First-principles data

When an atomically thin sheet of HgSbS3 is calculated with GLLB-SC, the hole effective mass (harmonic mean over directions) is 1.032 m₀.
When Sr2TiNbO6 in I4/m is calculated with PBEsol, the electronic density of states near the Fermi level (within about 0.4 eV) is 0.209 states/eV per atom.
When HfGe2Si3N8 in Cm, No. 8 is calculated with PBE, the theoretical density is 6.150 g/cm3, the average distance from each atom to its closest neighbor is 1.886 Å, the lattice constant a is 10.05 Å, the unit-cell edge length b is 5.833 Å, the c is 5.850 Å and the interaxial angle β in the conventional cell is 125.0 °.
When the (110) MnFeCoNi surface in Pmm2, No. 25 (4.0 Å thick film) is calculated with LDA, the net magnetic moment μ is 2.22 μ_B/atom.
When neutral Va_Te in wurtzite zinc telluride (36-atom supercell, Zn-rich conditions) is calculated with MACE-MPA-0 (machine-learned potential), the formation enthalpy is 2.03 eV.
We ran HSE06@PBE on CdMg3O4 in Pm, No. 6 and found that its calculated bandgap energy is 3.25 eV.
We ran PET-OMat-S+D3(BJ) (machine-learned potential) on the (110) chalcopyrite copper aluminum ditelluride surface (6.4 Å thick film) and found that its surface energy is 0.51 J/m².
We ran r2SCAN on Cl_O (site 3 of 3) in Mg4ZnO5 in R-3m, No. 166 (1 out of 20) (remark: doubtful: it includes the strain energy of another functional's geometry) and found that its substitution energy is 6.16 eV.
We ran HSE06@PBE on Hf2ZrS6 in C2/m, No. 12 and found that its calculated minimum vertical band gap is 1.860 eV.
When the (100) surface of PdSi in P4/nmm (13.6 Å film) is calculated with LDA (remark: doubtful), the electronic density of states near the Fermi level (within about 0.2 eV) is 0.271 states/eV per atom.
We ran r2SCAN+D3(BJ)-ATM on a (11-20)-oriented surface of titanium dioxide (TiO2) in P6222, No. 180 (6.7 Å thick film) and found that its electron affinity (EA) is 4.00 eV. In experiments on TiO2 (phase not stated), the electron affinity is 4.1 eV.
When As_N in β-gallium nitride (1 out of 27) is calculated with r2SCAN+rVV10, the substitution energy is 3.60 eV.
We ran PBE on neutral Va_Cd in CdHgSTe in P3m1, No. 156 (36-atom supercell, +0.8% in-plane biaxial strain, (0001)-oriented in the ordered crystal's frame, pure-element reservoirs) (remark: doubtful: it includes the strain energy of another functional's geometry) and found that its formation enthalpy is 1.69 eV.
When a (100)-oriented surface of mercuric sulfate (HgSO4) in Pmn21, No. 31 (9.8 Å thick film) is calculated with PBEsol, the surface energy is 0.32 J/m².
We ran LDA+U on an atomically thin sheet of V2O2ClBr in Pmm2, No. 25 (2L) (remark: doubtful: it includes the strain energy of another functional's geometry) and found that its energy of cleavage is 0.14 J/m².
We ran PBE+D3(BJ) on Zr2Br3Cl5 in P1, No. 1 (remark: doubtful) and found that its hole effective mass (harmonic mean over directions) is 3.269 m₀.